We ran PBEsol on r2SCAN geometries on an excess Cu atom in non-crystalline Cu50Zr50 (largest interstitial voids as initial sites, relaxed, arithmetic mean over sites) (remark: not checked against measurements; a learned potential made the glass) and found that its incorporation energy with respect to bulk Cu is 0.06 eV. We ran r2SCAN on r2SCAN+rVV10 geometries on one NH3 molecule in SiOCN glass (H atomic fraction 11%, model stoichiometry Si40O40N18C10H14) (most favorable site in one cell, center to nearest glass atom 1.99 Å before insertion, shortest contact after insertion 1.87 Å for N–H) (remark: not checked against measurements; the glass is a bond-switching model) and found that its incorporation energy E_inc (free-gas reference, negative means bound) is -0.51 eV.